First-principles data

LAK on r²SCAN geometries run on InGaZnO4 in the amorphous state, In atom (bonded to 6 O; 3.28 Å from the defect) at interstitial H (charge -1; as a hydroxyl; nearest metals Ga at 2.5 Å, Ga at 2.5 Å, Zn at 2.6 Å, Zn at 3.0 Å and In at 3.3 Å) (remark: such values missed their lab check, which had only other elements; a learned potential made the glass; it may ionize in a larger cell; metals trap two of the electrons, and in HSE06 such forms are almost never as stable as charge +1; includes a lasting rearrangement of the glass) finished: QCC C_Q for In-115 = -206 MHz
r²SCAN run on a-InGaZnO (In:Ga:Zn = 2:1:1), In atom (bonded to 5 O; 3.03 Å from the defect) at interstitial H (charge -1; as H on metal; nearest metals Zn at 1.7 Å, In at 1.9 Å, In at 2.6 Å, Zn at 2.7 Å and In at 3.0 Å) (remark: such values missed their lab check, which had only other elements; a learned potential made the glass; usually not the lowest form at this charge) finished: QCC C_Q for In-115 = 208 MHz, EFG tensor asymmetry = 0.36